GaNi2Y (10-10) surface (P6_3/mmc), 10.6 Å film | r²SCAN | electron work function 3.46 eV
Ga3Sc9O2 (P-3m1), Al_Ga (site 2 of 2), 1 in 6 | r2SCAN+SOC | density of states N(E) averaged over approximately E_F ± 0.4 eV 0.837 states/eV per atom
ordered In0.6Ga0.4P (I-4m2) | v2-sregTM | electron band mass 0.10 m_0
CoCrVNb (I4/mmm) | r2SCAN+rVV10 (remark: doubtful) | net magnetization 0.29 Bohr magnetons per atom
Sn4NbTa3Zr2Hf2 (C2) | optPBE-vdW | calculated band gap E_g 0.00 eV
Mo3Ir (Pm-3n), Cd substituting for Mo, 1 in 24 | optB88-vdW | density of states N(E) averaged over approximately E_F ± 0.4 eV 0.994 states/eV per atom
Hf3Nb3B4 (Amm2) | PET-OMat-S (machine-learned potential) | E_f -0.55 eV per atom
InAgAu2Co (11-20) surface (P3m1), 4.3 Å film | HISS | density of states N(E) averaged over approximately E_F ± 0.2 eV 0.280 states/eV per atom | spin polarisation of the electronic states near the Fermi level -16.93 % | maximum site-projected spin moment 1.959 Bohr magnetons